Computed values

* NdIrP (neodymium iridium phosphide) [I41md, no. 109]: N12 density of electronic states g(E) within roughly 0.2 eV on either side of the Fermi level 1.086 states/eV per atom, spin polarization near the Fermi level 45.42 %, highest spin moment of any atom 3.069 μ_B
* alpha-chromium: HSE density of electronic states g(E) within roughly 0.2 eV on either side of the Fermi level 0.423 states/eV per atom, average Fermi velocity 7.432 10⁵ m/s
* Pd [Fm-3m], (311) surface, 3.5 Å film: GGA-PBEsol density of electronic states g(E) within roughly 0.2 eV on either side of the Fermi level 2.041 states/eV per atom
* TiTaNbMo6 intermetallic [Fmm2, no. 42]: HSE density of electronic states g(E) within roughly 0.2 eV on either side of the Fermi level 0.565 states/eV per atom
* Ti3Ni3GeSi2, film with its surfaces parallel to the (10-10) planes, thickness: approx. 10 Å, indexing: ordered cell, substitution: V for outermost Si: r²SCAN density of electronic states g(E) within roughly 0.2 eV on either side of the Fermi level 0.640 states/eV per atom, spin polarization near the Fermi level 16.86 %, highest spin moment of any atom 2.139 μ_B
* BaIrSnGe (barium iridium tin germanide) [P4/nmm, no. 129], (100) facet, 8.4 Å thick film: LDA (remark: doubtful) density of electronic states g(E) within roughly 0.2 eV on either side of the Fermi level 0.410 states/eV per atom
* Fe2Pt3Al intermetallic [Cmmm, no. 65], (010) facet, 17.5 Å thick film: vdW-DF-C09 density of electronic states g(E) within roughly 0.2 eV on either side of the Fermi level 0.684 states/eV per atom, spin polarization near the Fermi level -52.43 %, highest spin moment of any atom 3.099 μ_B
* PdSn [Pnma]: MS-PBEl density of electronic states g(E) within roughly 0.2 eV on either side of the Fermi level 0.233 states/eV per atom